Simulation summary

[HSE06 hybrid DFT] HfO₂ in Pca2₁, Sr_Hf–Hᵢ: complex binding energy (E_F = E_v + E_g/2, positive = bound) = 0.51 eV, complex binding energy (n-type limit, E_F = E_c, positive = bound) = 0.36 eV, complex binding energy (neutral defects, positive = bound) = 4.62 eV